First-principles data

DFT (r2SCAN) predicts that Ti9Fe2Au16 [I4/mmm] (close pair) (remark: doubtful) has a shortest Fe–Fe distance of 2.832 Å.

DFT (r2SCAN) predicts that intermetallic Mg4FePt5Pd4 [Cc] (far configuration) has a shortest Fe–Fe distance of 4.690 Å.

DFT (r2SCAN) predicts that cadmium iron sulfide (Cd25Fe2S27) [R3m] (far configuration) has a shortest Fe–Fe distance of 6.652 Å.

DFT (r2SCAN) gives FeW7B4 [Amm2] (far pair) a shortest Fe–Fe distance of 4.693 Å.

DFT-PBEsol predicts that Mn7FeAl8 [I4/mmm] (close pair) has a shortest Fe–Fe distance of 2.869 Å.